DFT results

- Mn₃V₂Ti₃ [Immm, no. 71]: r²SCAN formation energy -0.1 eV/atom
- Ca3PtAu3 [C2/m]: r²SCAN formation energy -0.8 eV/atom
- Bi₃YS₆ [P2₁/m, no. 11]: r2SCAN+rVV10 formation energy -0.9 eV/atom
- Sr₂As₃ [Pnna, no. 52]: r2SCAN+rVV10 formation energy -1.0 eV/atom
- Fe₂OCl₂ [Fddd, no. 70]: r2SCAN+U formation energy -1.3 eV/atom
- Be₂MgCs₂Se₄ [C2/m, no. 12]: r2SCAN+rVV10 formation energy -1.2 eV/atom
- CsNpO₅C [P6₃/mmc, no. 194]: r²SCAN formation energy -2.5 eV/atom
- Ce4N2S3 [C2/m]: r²SCAN formation energy -2.2 eV/atom
- Co₂Zr₂Hf₃ [C2/m, no. 12]: r²SCAN formation energy -0.2 eV/atom
- NiPbTeO₆ [P3̄1c, no. 163]: r2SCAN+U formation energy -1.1 eV/atom
- Mn₂La₃C₆ [P6₃/m, no. 176]: r²SCAN formation energy -0.3 eV/atom
- CaNi2Ga3 [P6/mmm]: r²SCAN formation energy -0.5 eV/atom